Calculated properties

| Compound | Space group | Case | Method | Remark | Computed E_gap [eV] | experiment |
|---|---|---|---|---|---|---|
| Cu2InScSe3S | P1, no. 1 | fixed Cu2InAlSe3S cell | GGA-PBEsol | - | 0.98 | - |
| YNb2Al4 | I4/mmm, no. 139 | - | r²SCAN | - | 0.00 | - |
| Rb2AuF | Cmcm, no. 63 | - | GGA-PBEsol | doubtful: the gap is so narrow that the bands may be crossed or inverted | 0.07 | - |
| MgZn2SeTe2 | P3m1, no. 156 | - | r²SCAN+D3(BJ) | - | 1.26 | - |
| VP (vanadium monophosphide) | Cmcm, no. 63 | - | HSE | - | 0.00 | - |
| Pb2SnBr6 | R-3m, no. 166 | under an applied pressure of 3 GPa | HSE | - | 2.72 | - |
| Tl2PtBr5F | I4mm, no. 107 | - | r²SCAN | - | 1.55 | - |
| ζ′-Au5Sn | - | - | r²SCAN-L | - | 0.00 | band gap 0 eV (a metal, no gap) |
| SnCd4S2Te3 | R3m, no. 160 | - | HSE | - | 1.04 | - |
| B8 baria | - | ε_[1-100] = +2.4%, uniaxial | B3LYP | - | 4.19 | unstrained BaO (rocksalt, Fm-3m): band gap 4.0 eV |
| La2Br4ICl | Amm2, no. 38 | under an applied pressure of 4 GPa | HSE | - | 3.20 | - |
| Ti2Pt2PbSi | R3m | on the lattice of Ti2Pt2GeSi | WC | - | 0.86 | - |
| Ba3Fe2PbO9 | P-3m1, no. 164 | - | HSE12s | not the ground state | 0.00 | - |
| Hg3ZnSTe3 | R3m, no. 160 | - | r²SCAN | - | 0.20 | - |
| PdCuSi2 | P4/mmm, no. 123 | - | SCAN+rVV10 | - | 0.00 | - |
| CdMg3S3Se | R3m, no. 160 | - | r²SCAN+rVV10 | - | 2.75 | - |
| Mg4Te3S | Cm | - | RS-DDH | - | 3.14 | - |
| AlBiCl6 | P312, no. 149 | - | vdW-DF | - | 3.38 | - |
| Cd3HgZn2Te6 | Cm | +2% biaxial strain in the (100) plane | HISS | - | 1.59 | - |
| AlHf4N4 | I4/m, no. 87 | - | HISS | - | 0.00 | - |
| Mg3CdHg2S6 | C2/m, no. 12 | - | GGA-PBEsol | - | 1.50 | - |
| Zn4SSe3 | R3m, no. 160 | - | HSE | - | 2.49 | - |
| Cu2CdSiS2Se2 | Fmm2, no. 42 | under an applied pressure of 1 GPa | evGW0@r²SCAN | - | 1.48 | - |
| AuAlS2 | R-3m, no. 166 | - | DFT-LDA | - | 1.42 | - |